Computed values

crystal & case & theory & formation energy in the 0 charge state with the Fermi level at the valence band maximum [eV] & formation energy in the -1 charge state with the Fermi level at the valence band maximum [eV] & formation energy in the -2 charge state with the Fermi level at the valence band maximum [eV] \\
\hline
wurtzite GaP & nitrogen replacing phosphorus (NP), under the most favorable growth conditions for the defect & r2SCAN with HSE06 band edges & 1.29 & 3.52 & 6.08 \\